DFT results

## HoBe3As3 (R-3)
r2SCAN results
field gradient Vzz (Be): -0.105 ×10²¹ V/m²
field gradient's asymmetry (Be): 0.29
quadrupole coupling size (Be): 0.134 MHz
highest NQR line (Be): 0.068 MHz
field gradient Vzz (As): 2.98 ×10²¹ V/m²
field gradient's asymmetry (As): 0.99

## La2ZnTe (Cmcm)
r2SCAN+rVV10 results
field gradient Vzz (Zn): 2.42 ×10²¹ V/m²
field gradient's asymmetry (Zn): 0.77
quadrupole coupling size (Zn): 7.13 MHz
highest NQR line (Zn): 1.96 MHz
field gradient Vzz (Te): -0.82 ×10²¹ V/m²
field gradient's asymmetry (Te): 0.63

## RhPtZn4Si2 (rhodium platinum zinc silicide) (P-6m2)
r2SCAN results
field gradient Vzz (Rh): 3.81 ×10²¹ V/m²
field gradient's asymmetry (Rh): 0.00

## CaY2Si2S8 (Cc)
r2SCAN results
field gradient Vzz (Ca): -2.05 ×10²¹ V/m²
field gradient's asymmetry (Ca): 0.33
quadrupole coupling size (Ca): 2.02 MHz
highest NQR line (Ca): 0.428 MHz

## Ru2IrGa3 intermetallic (P4/mmm)
r2SCAN results
field gradient Vzz (Ru): 0.90 ×10²¹ V/m²
field gradient's asymmetry (Ru): 0.00
quadrupole coupling size (Ru): 10.0 MHz
highest NQR line (Ru): 3.00 MHz

## TlNbF6 (R-3)
r2SCAN results
field gradient Vzz (F): 3.51 ×10²¹ V/m²
field gradient's asymmetry (F): 0.17

## BaSn4Sb2 (R-3m)
r2SCAN+rVV10 results
field gradient Vzz (Ba): 0.86 ×10²¹ V/m²
field gradient's asymmetry (Ba): 0.00
quadrupole coupling size (Ba): 4.93 MHz
highest NQR line (Ba): 2.47 MHz
field gradient Vzz (Sb): -0.62 ×10²¹ V/m²
field gradient's asymmetry (Sb): 0.00

## AgCrGeSe3 (Cmcm)
r2SCAN results
field gradient Vzz (Ag): -14.7 ×10²¹ V/m²
field gradient's asymmetry (Ag): 0.04
field gradient Vzz (Cr): 5.81 ×10²¹ V/m²
field gradient's asymmetry (Cr): 0.19
quadrupole coupling size (Cr): 21.1 MHz
highest NQR line (Cr): 10.6 MHz

## CoNi intermetallic (P-3m1)
r2SCAN results
field gradient Vzz (Co): 1.11 ×10²¹ V/m²
field gradient's asymmetry (Co): 0.00
quadrupole coupling size (Co): 11.3 MHz
highest NQR line (Co): 2.41 MHz
field gradient Vzz (Ni): 0.08 ×10²¹ V/m²
field gradient's asymmetry (Ni): 0.00

## SnSb3 (tin antimonide) (Pmm2)
r2SCAN+rVV10 results
field gradient Vzz (Sn): 2.64 ×10²¹ V/m²
field gradient's asymmetry (Sn): 0.00

## Sr2IrC (I-42d)
r2SCAN results
field gradient Vzz (Sr): -15.9 ×10²¹ V/m²
field gradient's asymmetry (Sr): 0.17
quadrupole coupling size (Sr): 117 MHz
highest NQR line (Sr): 19.5 MHz
field gradient Vzz (C): -5.74 ×10²¹ V/m²
field gradient's asymmetry (C): 0.00

## Zr3Ru4Ga intermetallic (P4/mmm)
r2SCAN results
field gradient Vzz (Ga): -4.71 ×10²¹ V/m²
field gradient's asymmetry (Ga): 0.00
quadrupole coupling size (Ga): 19.5 MHz
highest NQR line (Ga): 9.73 MHz